Calculated properties

β-Si₃N₄(0001) with NH₂ and NH coverages of 6.0 and 6.0 nm⁻², band of the scissor of NH2 bonded to Si (mixed with the scissor of NH2 bonded to Hf; the lower in wavenumber of 2 such; one mode per cell) at the reacting site before the step N-HfCl(NH2)2* + NH3 → N-Hf(NH2)3* + HCl (earlier: HfCl4 binds at N-H and loses Cl as HCl, then NH3 replaces the grafted group's Cl with NH2, releasing HCl (twice)), slab model with a cell area of 1.5 nm² | PBEsol (remark: not checked against measurements) | out-of-plane IR intensity per cell 20 km/mol
α-cristobalite SiO₂(101) surface with 4.9 NH₂ groups per nm², etch step (*O)2SiF2 + HCl(g) → (*O)SiClF2 + *OH (HCl breaking the Si-O back bond; once the site has reacted with 1 HF), lateral cell size: 1.63 nm² | HSE06-D3(BJ)//r2SCAN+rVV10 with a CCSD(T) cluster correction (remark: not checked against measurements; the surface is metastable, as it has a lower form) | energy change on forming the product from the separated reactants 0.67 eV
unsupported 6-cation-layer slab model of the rutile (P42/mnm) SnO₂ (110) surface, uncovered surfaces, 2×1 periodic cell | one-shot HSE06 on r2SCAN+rVV10 orbitals and geometries (remark: not checked against measurements; the k-mesh can miss a band edge) | ionisation energy (mean of both faces) 8.65 eV | electron affinity χ (two-surface average) 6.25 eV | calculated electronic band gap (counting any surface states) 2.40 eV
gaseous Rh(MeCp)(C2H4), name: (ethylene)(methylcyclopentadienyl)rhodium | G0W0@ωB97X-D3(BJ)//ωB97X-D3(BJ) (remark: not checked against measurements) | negative of the energy of occupied level 7 relative to vacuum, counted from the highest, degenerate levels grouped 10.3 eV | negative of the energy of occupied level 8 relative to vacuum, counted from the highest, degenerate levels grouped 12.3 eV | negative of the energy of occupied level 9 relative to vacuum, counted from the highest, degenerate levels grouped 12.6 eV | negative of the energy of occupied level 10 relative to vacuum, counted from the highest, degenerate levels grouped 13.0 eV | negative of the energy of occupied level 11 relative to vacuum, counted from the highest, degenerate levels grouped 13.0 eV | negative of the energy of occupied level 12 relative to vacuum, counted from the highest, degenerate levels grouped 13.5 eV
breaking of the Al-Sb bond in a cluster model of AlSb, Al(OH)₂(H₂O)-SbH₂, on reaction with HCl in the aqueous phase, via initial addition of the incoming ligand to the metal, 1 M etchant as a preformed complex, 3 added explicit waters | ωB97M-V/SMD//B3LYP-D4 (remark: this method missed its lab check; includes the metal's uptake of water; the metal may hold too few waters) | ΔG(separated reactants → reactant complex) at 25 °C -35.9 kJ mol⁻¹ | Gibbs free energy of TS2 (Al–Sb bond cleavage) relative to the separated reactants at 25 °C -1.9 kJ mol⁻¹ | Gibbs energy of the second intermediate relative to the separated reactants (with the bond broken and a new group other than water on the metal, 25 °C) -30.6 kJ/mol | relative Gibbs energy of the third transition state (hydrogen transfer, 25 °C, separated reactants = 0) -19.0 kJ mol⁻¹
uncoated NiAl(110) substrate, ordered monolayer of the alcohol C8H18O (R-OH → RO* + ½ H2, R = octyl), grafting density 4.33 molecules/nm², 1 per simulation cell | rev-vdW-DF2 (remark: this kind of calculation missed its lab check; such changes were mostly too negative) | ΔWF upon coating -1.92 eV
initially bare Al(100), after adsorbing 9.4 N per nm², removal of one surface atom as Al(g), 1.27 nm² cell | RPBE//r2SCAN+rVV10 (remark: not checked against measurements; a rebuilt layer, which a real surface needn't reach; an upper bound) | removal energy at the easiest site found, with any ligands taken from the surface 3.97 eV
gallium zinc oxide (amorphous, 5 Ga per 1 Zn), O atom (bonded to 2 Ga and 1 Zn; 2.73 Å from the defect) at interstitial H (charge -1; as H on metal; nearest metals Zn at 1.6 Å, Ga at 1.8 Å, Ga at 2.7 Å, Ga at 2.8 Å and Ga at 2.8 Å) | LAK on r2SCAN geometries (remark: such values missed their lab check; a learned potential made the glass; usually not the lowest form at this charge) | ¹⁷O quadrupole coupling constant (C_Q) 5.36 MHz
clean Co(0001), surface Co atom (bonded to 9 Co, and to Al of the adsorbate; level with the adsorbate-free surface's top heavy atom; one of 3 alike) beside the adsorbed product of the step AlMe3 → AlMe2* + Me*, coverage 1.19 × 10¹⁴ cm⁻² | r2SCAN+rVV10 (remark: the product may have lower forms) | smallest bond length d(Co–Co) 2.38 Å | largest bond length d(Co–Co) 2.48 Å | d(Co–Al_ads) 2.56 Å
indium gallium oxide (amorphous, 2 In per 1 Ga), Ga atom (bonded to 4 O; 3.36 Å from the defect) at an O vacancy with one H 4.4 Å away (charge +1; as H on metal; the missing O was bonded to 1 In and 2 Ga; the metals nearest to the vacant site are Ga at 2.1 Å, Ga at 2.5 Å, In at 2.7 Å, In at 3.1 Å and Ga at 3.2 Å) | LAK on r2SCAN geometries (remark: such values missed their lab check; a learned potential made the glass; the sign means little, as η is near 1) | quadrupole interaction constant C_Q of the ⁷¹Ga nucleus 17.2 MHz
Ru [#194], cleavage through a sheet of Ga on Ru sites in the (0001) plane, 3.95 Ga atoms/nm² (1 per 4 primitive surface cells), charge-neutral supercell, cleaved between atomic layers 2.13 Å apart | r2SCAN+rVV10 on r2SCAN geometries (remark: not checked against measurements; r2SCAN probably overstates the clean faces' magnetism) | relaxed work of separation W_sep (both surfaces combined) 5.66 J/m^2
β-Ga₂O₃ [#12], S dopant on an O site, O site with 3 Ga ligands, mean bond length 1.91 Å, net spin moment 0 μB when the charge is +2 and 1 μB when it is +1 | r2SCAN (remark: one charge is never the lowest (negative U); one vibration describes it poorly; such values missed their lab check) | effective phonon energy at charge +2, +2/+1 configuration coordinate 62 meV | effective phonon energy at charge +1, +2/+1 configuration coordinate 34 meV
fluorinated (0001)-oriented alpha-phase Al₂O₃, fluorine areal density 10.2×10¹⁴ cm⁻², top Al atom (originally bonded to 3 F and 3 O) carrying 2 NMe2 (the surface has 2 F fewer), reconstructed surface, 1.37 nm² cell | r2SCAN+rVV10 (remark: the surface has many rebuilt forms, and lower ones may exist) | Δz of the Al atom (positive outward) 0.16 Å
4H-SiC [P63mc], Fe on Si's site, 4H polytype, hexagonal (h) Si site, charge +2, 2 unpaired electrons, no free-carrier scattering, 1e20 defects/cm³ | r2SCAN + T-matrix and Boltzmann transport (remark: this method missed its lab check on dopants that give free carriers; leaves out scattering by the defect's spin or reorientation) | ⟨τph-def⁻¹⟩ at 2 THz (mass difference only) 0.076 ns⁻¹ | ⟨τph-def⁻¹⟩ at 3 THz (mass difference only) 0.44 ns⁻¹ | ⟨τph-def⁻¹⟩ at 4 THz (mass difference only) 1.8 ns⁻¹ | ⟨τph-def⁻¹⟩ at 6 THz (mass difference only) 22 ns⁻¹ | ⟨τph-def⁻¹⟩ at 8 THz (mass difference only) 100 ns⁻¹ | ⟨τph-def⁻¹⟩ at 12 THz (mass difference only) 46 ns⁻¹
tetragonal SrTiO₃(001) (TiO₂ termination), clean at the outset, after O→F exchange of 2.5 O per nm² with 2 F per O removed, removal of one surface atom as TiF4(g), in-plane supercell area: 1.21 nm2 | r2SCAN+rVV10 (remark: not checked against measurements; an upper bound) | removal energy at the easiest site found, with any ligands taken from the surface 5.87 eV
adsorbed Cl atom on the Si-terminated Mo₃Si(110) surface precovered with 3.7 PF₃/nm², periodic surface cell of 1.35 square nanometres | optB88-vdW//rev-vdW-DF2 (remark: the same calculation in rev-vdW-DF2 missed its lab check on clean surfaces) | E_ads (negative if bound) -3.26 eV | ΔΔE_ads vs. clean surface (positive = weaker binding) 0.05 eV